RPBE//rev-vdW-DF2 run on an adlayer of atomic Cl on Si-terminated MnP-type RhSi(011) (axes b < a < c), 1.58 nm² cell (remark: not checked against measurements) finished: average formation energy per adsorbate at a coverage of 8.8 nm⁻², relative to gas-phase Cl2 = -1.39 eV, average formation energy per adsorbate at a coverage of 10.1 nm⁻², relative to gas-phase Cl2 = -1.29 eV
LDA on r²SCAN+rVV10 geometries run on a free-standing (10-10) film of 6 cation layers cut from wurtzite (P63mc) ZnO, 2×1 cell, with 5 H2O taken up on each face per 34 Å² cell (remark: not checked against measurements; some molecules are loosely bound and turn easily; sensitive to the arrangement of H) finished: absolute difference in E_vac between the top and bottom surfaces = 0.01 eV
r2SCAN run on amorphous ternary oxide containing indium and zinc in a mole ratio of 1 to 3, non-defective (remark: such values missed their lab check, which had only other elements; a learned potential made the glass) finished: mean absolute ¹¹⁵In quadrupolar coupling constant C_Q averaged over 4 quenched samples = 188 MHz, mean absolute ¹¹⁵In quadrupolar coupling constant C_Q (minimum of 4 quenched samples) = 179 MHz, maximum over 4 quenched structures of the average absolute quadrupolar coupling C_Q for ¹¹⁵In = 200 MHz, scatter (1σ) of the mean size of the quadrupole coupling C_Q of ¹¹⁵In (over 4 quenched samples) = 9 MHz
r²SCAN+rVV10 run on slab model of the monoclinic Hf0.5Zr0.5O2 (-111) surface (P21/c, free-standing, 6 cation layers), Hf and Zr in alternate planes, bare, doped with 1 Ge for Hf per 44 Å² cell, dopants in the middle layers (remark: not checked against measurements) finished: mean effective coordination number (ECoN) of Ge = 5.6, ⟨d_bond⟩ of Ge = 1.924 Å, mean net atomic charge of Ge from Bader analysis = 2.50 e, mean change of the bond vectors well away from the dopants = 0.05 Å